formula & case & method & remark & result \\
\hline
Si(110) with a single hydrogen atom chemisorbed on each first-layer silicon atom & etch step (*Si)(*SiH)2SiH + HCl(g) → (*Si)(*SiH)2SiCl + H2(g) (HCl replacing H), 1.25 nm² cell & r2SCAN+rVV10 & - & Si-Cl distance at the transition state (a bond that the reaction forms) 2.59 Å; H-H distance at the transition state (a bond that the reaction forms) 0.87 Å; scissile Cl–H bond length in the transition structure 1.78 Å; scissile Si–H bond length in the transition structure 1.76 Å; TS imaginary frequency (lower bound) 681 cm^-1 \\
OH-covered amorphous SiO$_{2}$ (4.1 nm⁻²) & etch step (*O)3SiF + HCl(g) → (*O)2SiClF + *OH (HCl breaking the Si-O back bond), at a site where one Si atom starts bonded to F at 1.58, O at 1.60, O at 1.61, O at 1.63 Å, 1.45 nm² cell & r2SCAN+rVV10 & one patch of a glass that a learned potential made; one site of one small amorphous model; the reference surface relaxed to a lower form; the surface is metastable, as it has a lower form & r(Si-Cl) at the TS, bond formed 2.50 Å; r(O-H) at the TS, bond formed 1.05 Å; Cl-H separation at the saddle point (bond broken in the reaction) 1.80 Å; Si-O separation at the saddle point (bond broken in the reaction) 1.80 Å; lower bound on the magnitude of the transition-state imaginary frequency 144 cm^-1 \\
Si$_{0.5}$Ge$_{0.5}$(100) (2×1) reconstruction with one Cl on each atom of the dimers & etch step (*Si)SiCl3 + HCl(g) → *SiH + SiCl4(g) (HCl breaking the last Si-Si back bond; once the site has reacted with 2 HCl), 1.22 nm² cell & r2SCAN+rVV10 & includes the strain of a crowded layer; one random arrangement of the alloy & r(Si-Cl) at the TS, bond formed 2.89 Å; r(Si-H) at the TS, bond formed 2.02 Å; Cl-H separation at the saddle point (bond broken in the reaction) 1.63 Å; Si-Si interatomic distance at the saddle point, a bond the reaction breaks 3.01 Å; lower bound on the magnitude of the transition-state imaginary frequency 809 cm^-1 \\